Computed values

At the rev-vdW-DF2 level, the reaction Ru(EtCp)2(g) + Al(CH3)3(g) → RuAl(s) + 17/7 cyclo[C(CHCH3)CHCHCHCH](g) + 53/14 H2(g) (remark: this method missed its lab check, putting depositions too far uphill) shows an electronic energy of reaction of 2.72 eV, a ΔrG at 200 °C, pi = 1 bar for every gas of -0.50 eV, a ΔrG at 300 °C, pi = 1 bar for every gas of -1.02 eV and a ΔrG at 400 °C, pi = 1 bar for every gas of -1.55 eV. At the rev-vdW-DF2 level, the reaction Mo(acac)3(g) + 1/4 Al(CH3)3(g) → Mo(s) + 1/4 Al(acac)(CH3)2(g) + 5/2 CH3CHCHC(CH3)O(g) + 3/2 CO2(g) (acac: acetylacetonate) (remark: this method missed its lab check, putting depositions too far uphill) shows an electronic energy of reaction of 1.59 eV, a ΔrG at 200 °C, pi = 1 bar for every gas of -0.98 eV, a ΔrG at 300 °C, pi = 1 bar for every gas of -1.48 eV and a ΔrG at 400 °C, pi = 1 bar for every gas of -1.98 eV. According to optB88-vdW//rev-vdW-DF2, MoSi₂(s) formation via Mo(C₆H₆)₂(g) + 4 SiH₃Cl(g) → MoSi₂(s) + 2 C₆H₆(g) + 2 SiCl₂(g) + 6 H₂(g) (remark: this method missed its lab check, putting depositions too far uphill) has an electronic energy of reaction of -0.33 eV, a ΔrG at 200 °C, pi = 1 bar for every gas of -3.49 eV, a ΔrG at 300 °C, pi = 1 bar for every gas of -4.09 eV and a ΔrG at 400 °C, pi = 1 bar for every gas of -4.70 eV. According to RPBE//rev-vdW-DF2, the reaction Ir(CH2CHCHCH2)Cp(g) + 30/13 H2O(g) → Ir(s) + 10/13 CpH(g) + CH2CHCHCH2(g) + 15/13 CO2(g) + 5/2 H2(g) (remark: this method missed its lab check, putting depositions too far uphill) has an electronic energy of reaction of 0.18 eV, a ΔrG at 200 °C, pi = 1 bar for every gas of -1.66 eV, a ΔrG at 300 °C, pi = 1 bar for every gas of -1.94 eV and a ΔrG at 400 °C, pi = 1 bar for every gas of -2.23 eV. At the RPBE//rev-vdW-DF2 level, the reaction Ni(tmeda)Cl2(g) + [Al(N(CH3)2)3]2(g) → Ni(s) + 2 Al(N(CH3)2)2Cl(g) + tmeda(g) + 2 CH3NCH2(g) + H2(g) (tmeda: tetramethylethylenediamine) (remark: this method missed its lab check, putting depositions too far uphill) shows an electronic energy of reaction of 1.29 eV, a ΔrG at 200 °C, pi = 1 bar for every gas of -2.65 eV, a ΔrG at 300 °C, pi = 1 bar for every gas of -3.37 eV and a ΔrG at 400 °C, pi = 1 bar for every gas of -4.08 eV. At the r2SCAN+rVV10//rev-vdW-DF2 level, the reaction 3 MoCl5(g) + 6 SiH3CH3(g) → Mo3Si(s) + 5 SiCl3CH3(g) + 17/2 H2(g) + CH4(g) (remark: this method missed its lab check, putting depositions too far uphill) shows an electronic energy of reaction of -13.23 eV, a ΔrG at 200 °C, pi = 1 bar for every gas of -15.63 eV, a ΔrG at 300 °C, pi = 1 bar for every gas of -16.08 eV and a ΔrG at 400 °C, pi = 1 bar for every gas of -16.55 eV. At the optB88-vdW//rev-vdW-DF2 level, the reaction NbCp(CO)4(g) + Si2H6(g) → NbSi2(s) + 5/3 CH3CCH(g) + 4 CO(g) + 13/6 H2(g) (remark: this method missed its lab check, putting depositions too far uphill) shows an electronic energy of reaction of 4.27 eV, a ΔrG at 200 °C, pi = 1 bar for every gas of 0.13 eV, a ΔrG at 300 °C, pi = 1 bar for every gas of -0.67 eV and a ΔrG at 400 °C, pi = 1 bar for every gas of -1.46 eV. According to rev-vdW-DF2, the reaction of RuO₄ gas with 4 HCOOH gas to form solid ruthenium, 4 CO₂(g) and 4 H₂O(g) (remark: this method missed its lab check, putting depositions too far uphill) has an electronic energy of reaction of -6.34 eV, a ΔrG at 200 °C, pi = 1 bar for every gas of -8.24 eV, a ΔrG at 300 °C, pi = 1 bar for every gas of -8.62 eV and a ΔrG at 400 °C, pi = 1 bar for every gas of -9.01 eV.